Within ωB97M-V/SMD//B3LYP-D4, the intermediate on the aqueous pathway for Si–O bond cleavage by HF plus H₃O⁺ in the SiH(GeH₃)₂–OH cluster representing SiGe (3 further explicit waters, etchant at 1 mol/L, its parts already together, associative path; at this point: adduct) is found to have a Wiberg index of the scissile Si–O bond to the leaving group of 0.17, a q_IAO(central Si) of 0.76 e, a partial charge on the leaving oxygen from intrinsic atomic orbital analysis of -0.75 e and a Wiberg index of the Si–F bond just formed of 0.50. TS2 (aqueous Si–O cleavage by OH⁻, SiF₃-OSi(OH)₃ cluster model of SiO₂) (2 further explicit waters, etchant at 1 mol/L, associative path; at this point: Si-O forms) was studied in ωB97M-V/SMD//B3LYP-D4, where its Wiberg index of the scissile Si–O bond to the leaving group equals 0.62, its q_IAO(central Si) equals 1.97 e, its partial charge on the leaving oxygen from intrinsic atomic orbital analysis equals -1.04 e and its Wiberg bond index of the forming Si–O bond equals 0.16. Within ωB97M-V/SMD//B3LYP-D4, the third intermediate in the aqueous cleavage of the Si-O bond of Si(OH)3-OH by H2PO4⁻ (3 further explicit waters, etchant at 1 mol/L, associative path; at this point: adduct) is found to have a Wiberg index of the scissile Si–O bond to the leaving group of 0.34, a q_IAO(central Si) of 1.88 e and a partial charge on the leaving oxygen from intrinsic atomic orbital analysis of -0.70 e.